Simulation summary

r2SCAN run on Sc3MgGa12 in P4/mmm finished: states at the Fermi level per eV per atom of its element (Sc 3d) = 0.60, states at the Fermi level per eV per atom of its element (Ga 4s) = 0.13, states at the Fermi level per eV per atom of its element (Ga 4p) = 0.26
r2SCAN run on Ta10Ga6C in P-31m finished: permittivity at 633 nm (ε1) = 11, permittivity at 633 nm (ε2) = 25
r2SCAN run on NiZr3N in Cmcm finished: resistivity times mean free path along worst axis = 25.8 ×10⁻¹⁶ Ω m²
r2SCAN run on CuNi2Ca6 in Immm finished: absorption of a small sphere in water (400 to 700 nm) = 34 μm²/μm³, absorption of a small sphere in water (700 to 1350 nm) = 6.6 μm²/μm³
r2SCAN run on Zn4Zr5 in P6_3/mcm finished: plasma frequency = 2.14 eV, rms Fermi velocity = 2.22 ×10⁵ m/s, resistivity times mean free path = 26.0 ×10⁻¹⁶ Ω m², lowest plasma frequency = 1.97 eV, highest plasma frequency = 2.44 eV, resistivity times mean free path along best axis = 19.0 ×10⁻¹⁶ Ω m²
r2SCAN run on Ac2P3N7 in C2/c finished: electrons per atom (filled shells, Ac 6d) = 1.2, band centre from the valence band top (filled shells, Ac 6d) = -2.81 eV, electrons per atom (filled shells, Ac 5f) = 0.4, band centre from the valence band top (filled shells, Ac 5f) = -2.43 eV, electrons per atom (filled shells, P 3p) = 1.4, band centre from the valence band top (filled shells, P 3p) = -6.28 eV
r2SCAN+rVV10 run on C11H16Cl2N2O2Zn in P-1 finished: nearest neighbours (H–O) = 0.97 Å, nearest neighbours (N–H) = 1.03 Å, nearest neighbours (H–C) = 1.08 Å, nearest neighbours (N–C) = 1.29 Å, nearest neighbours (C–O) = 1.31 Å, nearest neighbours (C–C) = 1.38 Å
r2SCAN+rVV10 run on C24H36N2O4S2 in P-1 finished: electrons per atom (filled shells, C 2p) = 3.0, band centre from the valence band top (filled shells, C 2p) = -4.47 eV, electrons per atom (filled shells, H 1s) = 0.7, band centre from the valence band top (filled shells, H 1s) = -4.95 eV, electrons per atom (filled shells, O 2p) = 4.8, band centre from the valence band top (filled shells, O 2p) = -3.22 eV
r2SCAN+rVV10 run on C14H14Cl2N2O4Zn in C2/c finished: distance to the next valence band = 0.00 eV
r2SCAN run on AgPd8Si2 in Immm finished: plasma frequency = 4.29 eV, rms Fermi velocity = 5.35 ×10⁵ m/s, resistivity times mean free path = 15.9 ×10⁻¹⁶ Ω m², lowest plasma frequency = 4.23 eV, highest plasma frequency = 4.38 eV, resistivity times mean free path along best axis = 15.3 ×10⁻¹⁶ Ω m²
r2SCAN run on TaSc5N6 in C2/m finished: mean Bader charge (Sc) = 1.81 e, mean Bader charge (Ta) = 2.34 e, mean Bader charge (N) = -1.90 e
r2SCAN run on AlCuBa in Pnma finished: interband ε2 (0.5 eV) = 37, interband ε2 (0.75 eV) = 37, interband ε2 (1 eV) = 34, interband ε2 (1.25 eV) = 32, interband ε2 (1.5 eV) = 29, interband ε2 (2 eV) = 23
r2SCAN+rVV10 run on RhPtSe4 in C2/m finished: interband ε2 (3 eV) = 16, interband ε2 (5 eV) = 6.6
r2SCAN+U run on Mn2Rb3F7 in I4/mmm finished: mean spins with what they induce (Mn) = 5 μB
r2SCAN+U shifted to the HSE06 gap run on CrNaRb2O4 in P2_1 finished: refractive index at long wavelengths = 1.75, electronic permittivity = 3.06, refractive index at 589 nm = 1.82, birefringence at long wavelengths = 0.028, birefringence at 589 nm = 0.054, onset of direct absorption at 1 per μm = 2.54 eV
r2SCAN run on Au8Pd4Ca in I4/mmm finished: states at the Fermi level per eV per atom of its element (Ca 3d) = 0.15, states at the Fermi level per eV per atom of its element (Pd 4d) = 0.35, states at the Fermi level per eV per atom of its element (Au 5d) = 0.11
r2SCAN run on Y2AuO4 in I4/mmm finished: mean Bader basin volume (Y) = 12.8 Å³, mean Bader basin volume (Au) = 18.3 Å³, mean Bader basin volume (O) = 12.7 Å³
r2SCAN run on Ga2ZnCuBa in I-4m2 finished: bulk modulus = 54 GPa
r2SCAN+rVV10 run on NpLiCsS3 in Cmcm finished: energy above hull = 0.0 meV/atom, cohesive energy = 4.53 eV/atom, density = 4.92 g/cm³, formation energy with spin-orbit coupling = -1.771 eV/atom
r2SCAN run on Co3DyB2 in P6/mmm finished: colour CIELAB (L*) = 78, colour CIELAB (a*) = 0.00, colour CIELAB (b*) = 5, colour CIELAB (C*) = 5
HSE06 run on VAm2O4 in I4/mmm finished: sizes of the largest moments within atomic spheres (Am) = 5.67 μB, sizes of the largest moments within atomic spheres (V) = 1.45 μB
HSE06 run on SnAg2Se2 in C2/c finished: computed band gap = 0.07 eV
r2SCAN run on Hf3Sc in Pmmn finished: interband ε2 (0.5 eV) = 37, interband ε2 (0.75 eV) = 35, interband ε2 (1 eV) = 40, interband ε2 (1.25 eV) = 28, interband ε2 (1.5 eV) = 22, interband ε2 (2 eV) = 22
r2SCAN+rVV10 run on TaRb2Cl4F2 in C2/m finished: electrons per atom (filled shells, F 2p) = 5.5, band centre from the valence band top (filled shells, F 2p) = -6.72 eV